Computed values

compound; space group; case; functional; remark; result
α-Al2O3; R-3c; Cl on O's site next to Ga on Al's site, charge 0, spin 1/2, about C1 symmetry, nucleus: Cl with 3 Al at 2.13 to 2.23 Å and 1 Ga at 2.43 Å, part of the defect, 2.43 Å from the atom with the most spin; r2SCAN on HSE06 geometries; "this charge is never the stable one; the sign means little, as η is near 1"; eQV_zz/h for ³⁵Cl 13.7 MHz
4H-silicon carbide; P6_3mc; Cl-for-C substitution next to a Ti-for-Si substitution, 4H polytype, charge -1, spin 1, on the quasi-cubic site of C and the quasi-cubic site of Si, about Cs symmetry, nucleus: Cl with 2 Si at 2.22 Å and 1 Ti at 2.37 Å, part of the defect, 2.37 Å from the atom with the most spin; r2SCAN on HSE06 geometries; -; "eQV_zz/h for ³⁵Cl 20.9 MHz; site spin magnetisation (Voronoi-cell integration) 0.079 electrons"